DFT results

* ScPtPd₂ [P4/mmm, #123], neutral Pt_Pd, 32-site supercell, all Δμ = 0 relative to the elemental phases: r2SCAN+SOC (remark: doubtful: it includes the strain energy of another functional's geometry) defect formation energy -0.27 eV